Computed values

We ran r²SCAN+rVV10 on a zero-bias junction of w-Al₀.₈₆B₀.₁₄N(0001) with N-terminated TaN(111) on both sides (8 cation planes thick, ordered alloy with zigzag chains of the rarer cation, rock-salt TaN strained to fit the film, single domain, at the interface that the polarization points away from) (remark: not checked against measurements; an electrode reconstructed; an interface reacted) and found that its density of atomic contacts across the interface between film-side N and electrode-side Ta is 10.8 per nm², its shortest distance from a film nitrogen atom to an electrode tantalum atom is 1.97 Å, its ⟨d⟩ of N(film)–Ta(electrode) contacts is 2.22 Å, its density of atomic contacts across the interface between film-side B and electrode-side Ta is 1.8 per nm², its shortest distance from a film boron atom to an electrode tantalum atom is 2.56 Å and its ⟨d⟩ of B(film)–Ta(electrode) contacts is 2.56 Å.